Calculated properties

[PBEsol] Te grain-boundary diffusion in fcc Ag along the Σ5 (210)[001] symmetric tilt boundary (remark: the same calculation in r2SCAN missed its lab check): migration energy of the Te–vacancy pair on Ag sites along [1-20] = 0.69 eV, migration energy of the Te interstitial or interstitialcy along [001] = 0.77 eV, migration energy of the Te interstitial or interstitialcy along [1-20] = 0.75 eV